Computed values

CCSD(T)//ωB97X-D3(BJ) run on RhCl₂⁻ + O dissociation channel of electron attachment to an isolated RhOCl₂ molecule (remark: not checked against measurements; a large triples correction) finished: thermochemical threshold at 0 K = 0.28 eV
r²SCAN-D4//ωB97X-D3(BJ) run on dissociative electron attachment to gas-phase CoH(CO) yielding H⁻ and Co(CO) (remark: not checked against measurements) finished: thermochemical threshold at 0 K = 2.29 eV
ωB97M-V//ωB97X-D3(BJ) run on gas-phase electron-impact dissociative ionization InH₂(NH₃) + e⁻ → NH₃⁺ + InH₂ + 2e⁻ (remark: not checked against measurements) finished: thermochemical threshold at 0 K = 10.70 eV
r²SCAN-D4//ωB97X-D3(BJ) run on gas-phase ion-pair formation e⁻ + MoO2(Me-amd)2 → MoO(Me-amd)2⁺ + O⁻ + e⁻, Me-amd: N,N'-dimethylacetamidinato (remark: not checked against measurements) finished: thermochemical threshold at 0 K = 9.44 eV
PBE0-D3(BJ)//ωB97X-D3(BJ) run on gas-phase dissociative electron attachment e⁻ + SiMeEt → SiMe⁻ + C2H5 (remark: not checked against measurements) finished: thermochemical threshold at 0 K = 1.96 eV
CCSD(T)//ωB97X-D3(BJ) run on gas-phase negative-ion formation process OsBr + e⁻ → Br + Os⁻ (remark: not checked against measurements; includes a large, rough spin-orbit shift) finished: thermochemical threshold at 0 K = 1.92 eV
PBE0-D3(BJ)//ωB97X-D3(BJ) run on gas-phase dissociative electron attachment e⁻ + PH2(SiMe3) → PH2 + SiMe3⁻ (remark: not checked against measurements) finished: thermochemical threshold at 0 K = 2.42 eV
r²SCAN-D4//ωB97X-D3(BJ) run on gas-phase dissociative electron attachment e⁻ + InH(OEt) → In(OEt)⁻ + H (remark: not checked against measurements) finished: thermochemical threshold at 0 K = 0.71 eV
B2GP-PLYP-D3(BJ)//ωB97X-D3(BJ) run on gas-phase ion-pair formation e⁻ + BMe(OEt) → BMe⁺ + OEt⁻ + e⁻ (remark: not checked against measurements) finished: thermochemical threshold at 0 K = 11.76 eV
ωB97M-V//ωB97X-D3(BJ) run on gas-phase dissociative ionization e⁻ + BH(NHMe)2 → B(NHMe)2 + H⁺ + 2 e⁻ (remark: not checked against measurements) finished: thermochemical threshold at 0 K = 18.10 eV
PBE0-D3(BJ)//ωB97X-D3(BJ) run on gas-phase dissociative ionization e⁻ + n-C5H12 → CH3CH2CH2CH2CH2 + H⁺ + 2 e⁻, parent molecule: pentane finished: thermochemical threshold at 0 K = 17.79 eV
r²SCAN-D4//ωB97X-D3(BJ) run on dissociative electron attachment to gas-phase CF₃O yielding F⁻ and COF₂, parent molecule: trifluoromethoxy radical (remark: not checked against measurements) finished: thermochemical threshold at 0 K = -2.06 eV
ωB97M-V//ωB97X-D3(BJ) run on the gas-phase dissociative electron attachment e⁻ + Ni(O2CH)2 → Ni(O2CH) + O2CH⁻ (remark: not checked against measurements; a ground state's spin is unsure) finished: thermochemical threshold at 0 K = 0.69 eV
r²SCAN-D4//ωB97X-D3(BJ) run on ion-pair production in the gas phase (e + ZnHI → ZnI⁺ + H⁻ + e) (remark: not checked against measurements) finished: thermochemical threshold at 0 K = 11.01 eV
PBE0-D3(BJ)//ωB97X-D3(BJ) run on the gas-phase ion-pair formation e⁻ + BH2(OSiMe3) → BH2⁺ + OSiMe3⁻ + e⁻ (remark: not checked against measurements) finished: thermochemical threshold at 0 K = 12.05 eV
r²SCAN-D4//ωB97X-D3(BJ) run on dissociative electron attachment to gas-phase GeHF₂Cl yielding Cl⁻ and GeHF₂ (remark: not checked against measurements) finished: thermochemical threshold at 0 K = 0.48 eV
ωB97M-V//ωB97X-D3(BJ) run on gas-phase dissociative ionization e⁻ + RuCpH → RuCp⁺ + H + 2 e⁻ (remark: not checked against measurements) finished: thermochemical threshold at 0 K = 8.90 eV
CCSD(T)//ωB97X-D3(BJ) run on ion-pair production in the gas phase (e + OsO₂F → OsO₂⁺ + F⁻ + e) (remark: not checked against measurements; some of this molecule's thresholds have a large triples correction) finished: thermochemical threshold at 0 K = 11.48 eV
r²SCAN-D4//ωB97X-D3(BJ) run on gas-phase electron-impact dissociative ionization HfCl₄(CO) + e⁻ → CO⁺ + HfCl₄ + 2e⁻ (remark: not checked against measurements) finished: thermochemical threshold at 0 K = 14.11 eV
B2GP-PLYP-D3(BJ)//ωB97X-D3(BJ) run on gas-phase dissociative electron attachment e⁻ + 2-C4F8 → CF3CFCCF3 + F⁻, parent molecule: (E)-octafluoro-2-butene (remark: not checked against measurements) finished: thermochemical threshold at 0 K = 1.65 eV
B2GP-PLYP-D3(BJ)//ωB97X-D3(BJ) run on the gas-phase dissociative ionization e⁻ + BaCl2 → BaCl + Cl⁺ + 2 e⁻ (remark: not checked against measurements) finished: thermochemical threshold at 0 K = 17.75 eV
CCSD(T)//ωB97X-D3(BJ) run on gas-phase ion-pair formation e⁻ + AsMe2(iPr) → AsMe(iPr)⁺ + CH3⁻ + e⁻ (remark: not checked against measurements) finished: thermochemical threshold at 0 K = 10.17 eV
CCSD(T)//ωB97X-D3(BJ) run on gas-phase dissociative ionization e⁻ + MgCp(SH) → Mg(SH)⁺ + Cp + 2 e⁻ (remark: not checked against measurements) finished: thermochemical threshold at 0 K = 10.94 eV
ωB97M-V//ωB97X-D3(BJ) run on gas-phase dissociative electron attachment e⁻ + MoCp2Cl → MoCp2 + Cl⁻ (remark: not checked against measurements) finished: thermochemical threshold at 0 K = -0.09 eV